Calculated properties

DFT-PBEsol predicts that Ca6Ag5PdAl9 (#8) (short dopant–dopant distance) (remark: doubtful) has an interaction energy of the pair (negative for attraction) of -0.041 eV.

DFT-PBEsol predicts that an InSn5(010) slab (#65) (7.2 Å slab) (remark: doubtful) has a surface energy of 0.52 J/m2.